DFT (r2SCAN) predicts that AgPd₂Ba₆ (P3̄1m, #162) (remark: metallic, and in good metals electrons carry most of the heat) has a κ_e (Wiedemann–Franz, 300 K) of 16 W/m-K, a Pugh's ductility index (B/G) of 2.08, a longitudinal sound velocity of 2.50 km/s, a transverse sound velocity of 1.35 km/s, an average sound velocity of 1.51 km/s, a Debye temperature of 124 K and a κ_L,min of 0.22 W/m-K.
r2SCAN+rVV10 gives NpBaS₃ (Pnma, #62) a S 3p-band center vs. VBM (occupied states) of -2.17 eV.
DFT (r2SCAN) predicts that Fe₄MnTi₅ (P4/mmm, #123) has a compression modulus of 176 GPa.
DFT (r2SCAN) gives Zn₃Pd₄MgLa₂ (P4̄m2, #115) a 400–700 nm absorption cross section per volume of a sphere in water in the small-particle limit of 25 μm²/μm³ and a 700–1350 nm absorption cross section per volume of a sphere in water in the small-particle limit of 4.8 μm²/μm³.
DFT (r2SCAN) predicts that Ag₂Mg₂Ba (I4/mmm, #139) has a shear modulus μ of 14.3 GPa, a Young's modulus (Y) of 38.2 GPa, a Poisson's ratio ν of 0.33, a ρ of 5.02 g/cm3, a bulk modulus (K) of 38.4 GPa and an A_U of 0.45.
r2SCAN+U+rVV10 gives VCl3 (P-1) a shear modulus μ of 12.6 GPa, a Young's modulus (Y) of 31.4 GPa, a Poisson's ratio ν of 0.25, a ρ of 2.83 g/cm3, a bulk modulus (K) of 18.2 GPa and an A_U of 2.6. As measured, VCl3 (R-3) has a density of 2.87 g/cm³ (X-ray density).
DFT (r2SCAN) predicts that Zn₆Co₆Y (Immm, #71) has an average volume per atom of 14 Å³/atom.
r2SCAN+rVV10 predicts that C8H15Cl3HgN2 (Cc) has a Bader partial charge averaged over N sites of -1.34 e, a Bader partial charge averaged over H sites of 0.06 e, a Bader partial charge averaged over Hg sites of 0.89 e, a Bader partial charge averaged over C sites of 0.32 e and a Bader partial charge averaged over Cl sites of -0.58 e.
hybrid DFT (HSE06) gives Rh₂K₃Cl₉ (P6₃/mmc, #194) a calculated band gap of 2.9 eV.
DFT (r2SCAN) predicts that AuCa₂N (R3m, #160) has a shear modulus μ of 32.1 GPa, a Young's modulus (Y) of 81.8 GPa, a Poisson's ratio ν of 0.28, a ρ of 6.01 g/cm3, a bulk modulus (K) of 60.9 GPa and an A_U of 0.05.
DFT (r2SCAN) gives SnIrY₂ (P2₁/m, #11) a n(Sn 5p) per atom summed over filled states of 3.1 and a centre of gravity of the occupied Sn 5p states with respect to the Fermi energy of -2.31 eV.
DFT (r2SCAN) predicts that In₃CoSc₃Ge₂ (P6̄2m, #189) has a net spin moment of 0.0 Bohr magnetons per atom.
r2SCAN+rVV10 predicts that the 121Sb Mössbauer spectrum of BiSn₄Sb₂ (R3̄m, #166) has a Sb isomer shift relative to InSb of -1.02 mm/s and a Mössbauer quadrupole coupling of antimony of -0.10 mm/s.
r2SCAN+rVV10 shifted to the HSE06 gap predicts that InRb₃Cs₂Cl₆ (C2/m, #12) has a n(0) of 1.66, an optical permittivity ε_opt of 2.76, a real part of the complex refractive index at 589 nm of 1.70, a Δn(λ → ∞) of 0.004, a birefringence Δn at 589 nm of 0.004 and an Abbe number V_d of 27.
DFT (r2SCAN) gives TiRhBa₂O₆ (Fm3̄m, #225) a mean combined spin moment of each Rh atom and the polarization it induces of 1 Bohr magnetons.
DFT (r2SCAN) predicts that Al₂Pd₅ScY₂ (P4/mbm, #127) has an intraband plasma frequency of 4.40 eV, a Fermi-surface rms average of v_F of 4.78 ×10⁵ m/s, a figure of merit ρ_0λ of 13.1 ×10⁻¹⁶ Ω m², a lowest plasma frequency ω_p of 3.82 eV, a Drude plasma energy (maximum over directions) of 5.38 eV and a ρ × λ (best axis) of 9.14 ×10⁻¹⁶ Ω m².
DFT (r2SCAN) gives AgSbOS (P2₁, #4) a first-neighbor distance r(Sb–O) of 2.01 angstrom and a first-neighbor distance r(Ag–S) of 2.36 angstrom.
r2SCAN+U shifted to the HSE06 gap predicts that Ni₃P₄O₁₄ (P1, #1) has a calculated offset of the absorption onset above the band gap of 0.10 eV, a photon energy hν at the 10 per micron onset of direct absorption of 0.85 eV, a direct absorption coefficient at 589 nm of 14 per μm and an ideal PCE at 0.5 μm absorber thickness (direct transitions only) of 22.3 %.
DFT (r2SCAN) gives Sr6Pd2Zn (P-31m) a zz component of the Sr electric-field-gradient tensor in its principal axis system of 4.73 ×10²¹ V/m², a (V_xx − V_yy)/V_zz at the Sr site of 0.84, a Sr quadrupolar coupling constant C_Q (absolute value) of 34.8 MHz, a highest Sr NQR frequency of 5.46 MHz, a zz component of the Pd electric-field-gradient tensor in its principal axis system of 0.14 ×10²¹ V/m² and a (V_xx − V_yy)/V_zz at the Pd site of 0.00.
r2SCAN+rVV10 shifted to the HSE06 gap predicts that TlK₄Cl₅ (Immm, #71) has an a-axis refractive index at 589 nm of 1.69, a refractive index at 589 nm for light polarized along b of 1.72 and a refractive index n_c at 589 nm of 1.69.
DFT (r2SCAN) predicts that Nb4GaSb2 (I4/mcm) has an interband ε_2 at 0.5 eV of 43, an interband ε_2 at 0.75 eV of 35, an interband ε_2 at 1 eV of 26, an interband ε_2 at 1.25 eV of 28, an interband ε_2 at 1.5 eV of 29 and an interband ε_2 at 2 eV of 24.
DFT (r2SCAN) gives Zr6Co2Al (Immm) a g(E_F) of 0.87 per eV per atom.
DFT (r2SCAN) gives Hf₂Y₂O₅Se₂ (I4/mmm, #139) a n(Y 4d) per atom summed over filled states of 1.4, an Y 4d-band center vs. VBM (occupied states) of -3.22 eV, a n(Hf 5d) per atom summed over filled states of 1.7, a Hf 5d-band center vs. VBM (occupied states) of -5.21 eV, a n(O 2p) per atom summed over filled states of 4.9 and an O 2p-band center vs. VBM (occupied states) of -4.40 eV.
DFT (r2SCAN) predicts that Pd₄Y₂GeSi₃ (P4̄m2, #115) has a g(E_F) of 0.44 per eV per atom.
DFT (r2SCAN) predicts that Zn₈Ir₂Rh (Immm, #71) has an ε′(633 nm) of -3.4 and an imaginary relative permittivity (2nk) at 633 nm of 19.
DFT (r2SCAN) predicts that Ga₃La₃Ge (Imm2, #44) has a ΔH_f of -0.8 eV atom⁻¹.
DFT (r2SCAN) gives ErBi2O4Cl (P4/mmm) (remark: 4f levels left out) an E_above_hull of 0.0 meV/atom, a ρ of 8.61 g/cm3 and a SOC-corrected formation energy of -2.170 eV atom⁻¹.
DFT (r2SCAN) gives Ba2Hf3O8 (C2/m) a Pugh's ductility index (B/G) of 2.64, a longitudinal sound velocity of 4.80 km/s, a transverse sound velocity of 2.41 km/s, an average sound velocity of 2.70 km/s, a Debye temperature of 316 K and a κ_L,min of 0.83 W/m-K.
DFT (r2SCAN) gives LaMgPd2Ga2 (P-3m1) an interband ε_2 at 3 eV of 7.2 and an interband ε_2 at 5 eV of 7.0.
hybrid DFT (HSE06) gives CdBa₃Si₂O₈ (P3̄m1, #164) a calculated band gap of 5.6 eV.
r2SCAN+rVV10 predicts that PaTa6Cl18 (R-3) has a compression modulus of 20 GPa.
DFT (r2SCAN) gives K2PdPtO4 (Amm2) a first-neighbor distance r(Pt–O) of 1.95 angstrom, a first-neighbor distance r(Pd–O) of 1.98 angstrom and a first-neighbor distance r(K–O) of 2.66 angstrom.